First-principles data

Calculations on Ti-doped polar orthorhombic Hf₀.₅Zr₀.₅O₂ (Pca2₁) with Ti on 6.25% of cation sites (clamped to the polar phase's (001) plane at +1% biaxial strain, in its own lowest orientation, one quasi-random Hf15Zr15Ti2O64 cell) with r²SCAN (remark: not checked against measurements) yield a smallest pseudocubic lattice constant of 5.014 Å, an intermediate pseudocubic lattice parameter of 5.081 Å and a longest cell edge in the pseudocubic setting of 5.318 Å. With ωB97M-V//ωB97X-D3(BJ), we obtain for the gas-phase dissociation InMeCl2⁺ → InCl2 + CH3⁺ (remark: not checked against measurements) a dissociation energy at 0 K of 2.55 eV. Calculations on the gas-phase reaction SiClF3 → SiF3 + Cl with r²SCAN-D4//PBE0-D3(BJ) yield a heat of reaction, ΔH, at 298 K of 480.1 kJ/mol. With r²SCAN molecular dynamics, we obtain for a recoiling Si atom in Si3N4 (β-Si3N4 structure, bonded to 4 N, 182-atom cell at 0 K, kicked about 3° off [-1010], 55° from pointing at a bonded neighbour, on a line that passes 0.9 Å from the N atom 3.2 Å ahead, one trajectory after a recoil of 74 eV) a final number of nitrogen vacancies (V_N) of 0.00, a final number of silicon vacancies (V_Si) of 1, a total number of atoms left in interstitial, off-lattice or antisite positions of 4, a number of same-species replacements of 0.00 and a final PKA displacement of 5.3 Å. With r²SCAN+rVV10, we obtain for the reaction Si-N + H2O → Si-OH + H-N of one molecule with one Si-N bond in a-SiCN:H (39 at.% H, Si₃₆N₂₂C₂₈H₅₄) (at one 1.72 Å bond picked as typical, with the attacked Si bonded to 3 N and 1 C, and the leaving N to 1 H and 2 Si at angles of 118° and 128° to the bond, before the molecule comes) (remark: the glass is a bond-switching model) a net Bader charge of the silicon atom under attack of 3.05 e and a Bader effective charge of the departing N atom of -1.97 e. Calculations on one W atom on a perfect GaSe monolayer without a substrate with HSE06+rVV10 on r²SCAN+rVV10 geometries (remark: not checked against measurements; the top is a crossing of two electronic states; a trap on the path costs more to leave) yield a trans-sheet penetration energy barrier measured from the as-landed position of 0.32 eV. Calculations on the mean line of the regular Hf atoms inside the amorphous Hf0.5Zr0.5O2 in a stack of Hf₀.₅Zr₀.₅O₂/SiO₂ gate stack on Si(001) with r²SCAN ΔSCF on HSE06 geometries (remark: one small model of the interface) yield a difference of the Hf 4f binding energy from that of gaseous HfF4 (the solid's counted from the valence band maximum of Si, and the gas's from the vacuum level) of -8.16 eV. With ωB97M-V//PBE0-D3(BJ), we obtain for the gas-phase reaction Ir(iPr-amd)(C2H4)2 + NH3 → Ir(NH2)(C2H4)2 + HiPr-amd (iPr-amd: N,N'-diisopropylacetamidinato) (remark: not checked against measurements) a ΔrH(298 K) of 140.7 kJ/mol, a Gibbs free energy of reaction at 298 K and 1 bar of 120 kJ/mol, a Gibbs free energy of reaction at 500 K and 1 bar of 107 kJ/mol and a Gibbs free energy of reaction at 700 K and 1 bar of 93 kJ/mol. With transition-state theory on r²SCAN+rVV10, we obtain for an inhibitor layer of pyridine (bound by pyridine → pyridine*) on w-CoO(0001) with a bridging OH density of 5.7 × 10¹⁴ cm⁻² (Co native oxide model) (1.40 nm² cell, 0.7 molecules per nm²) (remark: this method missed its lab check on layers' densities and losses; this layer may not form) a log10 of the molecular desorption rate constant in s⁻¹ at 150 °C of 6.3, a log10 of the molecular desorption rate constant in s⁻¹ at 250 °C of 8.3, a log10 of the molecular desorption rate constant in s⁻¹ at 350 °C of 9.7 and a log10 of the molecular desorption rate constant in s⁻¹ at 450 °C of 10.6. Calculations on interstitial C in Cu2Al3 (space group P-3m1) with PBEsol (remark: not checked against measurements) yield a formation energy above that of the most favorable C site, at the Cu-rich extreme where the formation energy of a native defect falls to zero of 0.71 eV, a formation energy above that of the most favorable C site, at the Al-rich extreme where the formation energy of a native defect falls to zero of 1.11 eV and a ΔEf relative to the most stable C site (midpoint chemical potentials) of 0.91 eV. With HSE06 ΔSCF on r²SCAN+rVV10 geometries, we obtain for an F atom (in F5Mo; bonded to Mo; one of 4 alike) of reacted MoF6 (split into F5MoO (with O from the slab, with no bond to the surface) and F (on Al)) on amorphous Al2O3 with 7.2 OH per nm² (coverage 0.90 per nm²) (remark: not checked against measurements; one small patch, and a learned potential made the glass; the surface is metastable, as it has a lower form; includes a rearrangement of the slab; other products may be lower) a F 1s core-electron binding energy shift (ΔCEBE) relative to F bound to Mo in an isolated MoF₆ molecule of -2.69 eV. With r²SCAN+rVV10//rev-vdW-DF2, we obtain for MoCl₅* + AlH₂* → MoCl₄* + AlH₂Cl* on Mo(110) (remark: the same calculation in rev-vdW-DF2 missed its lab check; only an estimate, as no saddle converged) a barrier height from the separately adsorbed reactants of 0.40 eV. Calculations on interstitial O in wurtzite CdS (space group P63mc) with DD-RSH-CAM yield a nearest-neighbour O–S distance, charge state +1 of 1.54 Å and a nearest-neighbour O–S distance, charge state 0 of 1.60 Å. Calculations on the tantalum aluminum carbide Ta₄AlC₃ (space group P6₃/mmc) (r2SCAN structure) with r²SCAN yield a resistivity–mean free path product for transport along a, constant-λ approximation of 15.8 ×10⁻¹⁶ Ω m², a (ρ₀λ)_c, constant mean free path of 22.1 ×10⁻¹⁶ Ω m² and a resistivity times electron mean free path (same λ for all states, from the directional mean of the conductivity) of 17.5 ×10⁻¹⁶ Ω m². With transition-state theory on optB88-vdW//r²SCAN+rVV10, we obtain for the reaction RuO4 → RuO3* + O* at a full inhibitor layer of pivalic acid (bound by tBuCOOH → C5H9O2* + ½ H2; 3.9 per nm²) on bare TiN(100) (1.78 nm² cell, gas at 10 Pa) (remark: not checked against measurements; each molecule is taken to wait as the bound ion; from a constrained structure, not a true saddle; its electronic state is in doubt; the adsorbed precursor is ionized, so this holds only at about one per cell; the reference layer relaxed to a lower form; the top may be a constrained point on the way into the layer; with estimated vibrations) a lg(r_net / s⁻¹) per site, competing pathways excluded, T = 150 °C of -7.0, a lg(r_net / s⁻¹) per site, competing pathways excluded, T = 250 °C of -5.3 and a lg(r_net / s⁻¹) per site, competing pathways excluded, T = 350 °C of -4.3. With PBEsol, we obtain for wurtzite Al₀.₇₅Sc₀.₂₅N co-doped with Mg (2.08% of cation sites) and Hf (2.08% of cation sites) (stress-free, one quasi-random Al34Sc12HfMgN48 cell) (remark: the same calculation in r2SCAN+rVV10 missed its lab check) an in-plane optical dielectric constant (perpendicular to c) of 5.27 and a high-frequency relative permittivity ε∞ along c of 5.55.